{"formula": "OsIrBeB₂", "sg": "No. 129", "xc": "r²SCAN", "formation energy from the elements [eV/atom]": -0.34}
{"formula": "Rb₂OsRe₂O₁₂", "sg": "No. 88", "xc": "r²SCAN", "formation energy from the elements [eV/atom]": -1.73}
{"formula": "CaB₂C₄", "sg": "No. 38", "xc": "r²SCAN", "formation energy from the elements [eV/atom]": -0.32}
{"formula": "NaPt", "sg": "No. 187", "xc": "r²SCAN", "formation energy from the elements [eV/atom]": -0.23}
{"formula": "CuAuCl₄", "sg": "No. 15", "xc": "optB86b-vdW", "formation energy from the elements [eV/atom]": -0.53}
{"formula": "BaRe₂O₈", "sg": "No. 87", "xc": "r²SCAN", "formation energy from the elements [eV/atom]": -2.19}
{"formula": "InGa3AsP3", "sg": "Amm2", "xc": "r²SCAN+rVV10", "formation energy from the elements [eV/atom]": -0.41}
{"formula": "SrPt₃B₂", "sg": "No. 191", "xc": "r²SCAN", "formation energy from the elements [eV/atom]": -0.54}